Calculated properties

Formula & Space group & System & Functional & Result \\
\hline
Ba2V2O7 (barium divanadate) & P-1, triclinic & - & hybrid DFT (HSE06) & bulk modulus K at the HSE06 level 42 GPa; elastic shear modulus μ at the HSE06 level 19 GPa; Young's modulus calculated with HSE06 50 GPa \\
Bi3AlSb2O11 & Pc, monoclinic & (010) facet & DFT (r2SCAN) & surface formation energy 0.88 J m-2 \\
ScMgIn & P-62m, hexagonal & - & DFT (r2SCAN) & theoretical density 4.46 g/cm^3; decomposition energy (negative if stable) 20 meV atom⁻¹; cohesive energy 3.08 eV/atom; D(EF) 0.17 per eV per atom \\
Rb2SiS3 & C2/m, monoclinic & - & HSE06, with r2SCAN's spin-orbit correction & calculated absorber band gap in the cell 3.91 eV \\